Simulation summary

We ran PBEsol on the (11-20) face of rubidium cadmium iridium chloride (RbCdIrCl6) [P312] (13.0-Å-thick slab) and found that its EA is 5.19 eV.
When the (10-10) face of Ba2PrSbO6 [R-3] (3.5-Å-thick slab) is calculated with PBEsol, the EA is 3.12 eV.
When the (010) face of HgGeSe [P2_1/m] (7.9-Å-thick slab) is calculated with PBEsol, the EA is 4.07 eV.
When the (100) surface of InGa4As5 [I-4m2] (6.1 Å film) is calculated with HSE06, the EA is 4.55 eV.
We ran r2SCAN on a neutral Hg vacancy in a sheet of HgI2 (24-atom cell) (remark: doubtful) and found that its EA is 4.68 eV.
We ran LDA on a 2D form of 1T-vanadium dibromide (4L) (remark: not the ground state) and found that its EA is 3.89 eV.
We ran HSE06 on the (10-11) surface of Na2ThAs2 [P-3m1] (17.2 Å film) and found that its EA is 4.07 eV.
We ran mTASK on the (001) face of silver(I) sulfite [P2_1/c] (14.1-Å-thick slab) and found that its EA is 2.13 eV.
When the (100) face of orthorhombic lanthanum yttriate [Pnma] (6.0-Å-thick slab) is calculated with PBEsol, the EA is 2.14 eV.
We ran rVV10 on a sheet of Ga2TeSe [C2/m] (1 layer) and found that its EA is 4.40 eV.
When the (101) face of TlAlPo2 [I4/mcm] (10.7-Å-thick slab) is calculated with LDA, the EA is 3.83 eV.
We ran PBEsol on the (010) surface of Pb3Sn2S2Te3 [Cm] (8.7 Å film) and found that its EA is 3.79 eV.
Experimentally, ZnTe (F-43m) has an electron affinity of 3.5 eV (approximate value). We ran LDA on the (10-10) face of zinc telluride [P6_3mc] (3.7-Å-thick slab) and found that its EA is 3.72 eV.
We ran r2SCAN+rVV10 on the (010) face of ordered Mg0.5Cd0.5O [Pmmn] (9.0-Å-thick slab) and found that its EA is 3.29 eV.
We ran HSE06 on the (100) surface of YSc2N3 [Pmmn] (9.7 Å film) and found that its EA is 1.96 eV.
When a sheet of W2S3Te is calculated with LDA (remark: doubtful), the EA is 4.48 eV.